DFT results

Cu₂O (space group Pn3̄m, no. 224), Arᵢ diffusion, cuprite, neutral | hybrid DFT (HSE06) | three-dimensional migration energy 0.13 eV
LiSTl (space group P4/nmm, no. 129), thallium-on-sulfur antisite defect (Tl_S), growth conditions most conducive to defect formation | r2SCAN+rVV10 with HSE06 band edges (remark: further charges may be stable) | formation energy in the -3 charge state with the Fermi level at the valence band maximum 7.56 eV
HfO₂ (space group Pca2₁, no. 29), manganese interstitial (Mnᵢ) | r2SCAN with HSE06 band edges (remark: further charges may be stable) | ZPL for capture of a valence-band hole (initial charge state +1) 3.53 eV | Franck-Condon shift d_FC for capture of a hole by a center of charge +1 1.48 eV | mean energy of the phonons coupled to hole capture by a centre of charge +1 46 meV | lower limit on the Huang–Rhys factor for hole capture by a center of charge +1 32.0 | crossing-point barrier for nonradiative multiphonon hole capture by the center in charge state +1 0.70 eV | vertical emission energy for radiative hole capture by the +1 state 2.04 eV
AlPSeZn (space group R3m, no. 160), iron substituting for zinc (Fe_Zn) | r2SCAN with HSE06 band edges (remark: further charges may be stable) | 300 K emission peak width (FWHM) for capture of a CBM electron by the +1 charge state 0.24 eV
(101̄)-oriented In₄P₆S₁₈ surface (space group P2₁/c, no. 14), outermost layer S (out of In₂P₂S₆), subsurface PS₃ (out of InP₂S₆), InPS₃ (out of InP₂S₆), In₂P₂S₅ (out of In₂P₂S₆) and InP₂S₆ | r2SCAN+rVV10 | calculated surface bandgap E_g 1.81 eV
(110)-oriented Ge₆Ir₇Sc₄ surface (space group Im3̄m, no. 229), outermost layer Sc₂IrGe₂, subsurface 2 Ir and, on the other side, outermost layer 2 Ir, subsurface 2 Ge | DFT (r2SCAN) | mean E_surf 1.97 J/m² | isotropic part of the mean tensile surface stress 1.2 N/m
KLi2AsSe4 (space group I-42m), Se vacancy | r2SCAN+rVV10 with HSE06 band edges (remark: further charges may be stable) | zero-phonon line energy E_ZPL for capture of an electron by the defect with charge +1 1.44 eV | relaxation energy E_rel (electron capture, initial charge +1) 0.63 eV | ⟨ħω⟩ (e⁻ capture, initial q = +1) 26 meV | lower bound on the electron–phonon coupling strength (Huang–Rhys S) for electron capture at defect charge +1 24.2 | configuration-coordinate crossing-point barrier for electron capture by the +1 charge state 0.26 eV | luminescence band maximum for radiative capture of an electron by the defect with charge +1 0.81 eV
(011̄5)-oriented B₂Ba₂MgO₆ surface (space group R3̄m, no. 166), outermost layer O, subsurface 2 O, from the bulk band edges | DFT (r2SCAN) | E_vac − E_CBM -0.5 eV